DFT results

Calculations on CdAsI (P21/m) (+1.5% biaxial strain in the (001) plane) with rVV10 yield a longest center-to-vertex distance in the Cd coordination polyhedron of 2.852 Å and a strain perpendicular to the (001) plane of -1.833 %.
Calculations on CsLaCdTe3 (Cmcm) (+0.75% uniaxial strain along [100]) with hybrid DFT (HSE06) yield a longest center-to-vertex distance in the Cd coordination polyhedron of 2.918 Å and a ⟨ε_⊥⟩ of -0.222 %.
With DFT (r2SCAN), we obtain for Cd₂La₂Ge (Cmcm, No. 63) a longest center-to-vertex distance in the Cd coordination polyhedron of 2.779 Å.
Calculations on Pb3CdSeTe3 (Cm) (+3% biaxial strain in the (001) plane) with DFT (r2SCAN) yield a longest center-to-vertex distance in the Cd coordination polyhedron of 3.443 Å and a strain perpendicular to the (001) plane of -4.208 %.
With DFT (r2SCAN), we obtain for NiLaCd₂ (Cmcm, No. 63) a longest center-to-vertex distance in the Cd coordination polyhedron of 3.400 Å.
Calculations on C₂H₆Cd (P2₁/c, No. 14) (at 0.5 GPa) with HSE06+D3 yield a longest center-to-vertex distance in the Cd coordination polyhedron of 2.133 Å and a volume change of -5.631 %.
With hybrid DFT (HSE06), we obtain for CdBH5 (C2/c) (-0.5% biaxial strain in the (001) plane) a longest center-to-vertex distance in the Cd coordination polyhedron of 1.836 Å.
With hybrid DFT (HSE06), we obtain for CdCu₂GeS₂Te₂ (Fmm2, No. 42) (-0.75% uniaxial deformation along [001]) a longest center-to-vertex distance in the Cd coordination polyhedron of 2.787 Å.
With hybrid DFT (HSE06), we obtain for CdNa₂Br₄ (Cmmm, No. 65) a longest center-to-vertex distance in the Cd coordination polyhedron of 2.819 Å.
Calculations on In₅CdPd₂ (Amm2, No. 38) (at 2 GPa) with DFT (r2SCAN) yield a longest center-to-vertex distance in the Cd coordination polyhedron of 2.861 Å and a volume change of -2.885 %.
Calculations on CdTi₂I₄ (C2/m, No. 12) (under biaxial strain of +0.8% in the (001) plane) with DFT (r2SCAN) yield a longest center-to-vertex distance in the Cd coordination polyhedron of 4.139 Å and a strain perpendicular to the (001) plane of -0.218 %.
With DFT (r2SCAN), we obtain for SnPtCd₂ (Cmc2₁, No. 36) a longest center-to-vertex distance in the Cd coordination polyhedron of 3.559 Å.
With DFT (r2SCAN), we obtain for ZnCd₄STeSe₃ (C2, No. 5) (+2.4% uniaxial deformation along [010]) a longest center-to-vertex distance in the Cd coordination polyhedron of 2.800 Å and a ⟨ε_⊥⟩ of -0.976 %.
Calculations on Cd₃MgSe₃Te (Pmm2, No. 25) with DFT (r2SCAN) yield a longest center-to-vertex distance in the Cd coordination polyhedron of 2.993 Å.
With hybrid DFT (HSE06), we obtain for Hg₂Cd₂S₃Se (Pm, No. 6) (under biaxial strain of -2.25% in the (010) plane) a longest center-to-vertex distance in the Cd coordination polyhedron of 2.630 Å and a strain perpendicular to the (010) plane of 2.245 %.
With DFT (r2SCAN), we obtain for Mg2Cd2HgTe5 (Cm) (-2% biaxial strain in the (001) plane) a longest center-to-vertex distance in the Cd coordination polyhedron of 2.837 Å and a strain perpendicular to the (001) plane of 2.315 %.